Calculations on an Au-for-Nb substitution in ferroelectric LN with HSE06 (remark: this charge state isn't settled) yield a distance from the Au atom to its nearest neighbour, O (charge +1) of 1.96 Å, a displacement of the Au atom from the lattice site (charge +1) of 0.22 Å, a distance from the Au atom to its nearest neighbour, O (charge 0) of 1.97 Å, a displacement of the Au atom from the lattice site (charge 0) of 0.17 Å, a distance from the Au atom to its nearest neighbour, O (charge -2) of 1.98 Å and a displacement of the Au atom from the lattice site (charge -2) of 0.14 Å.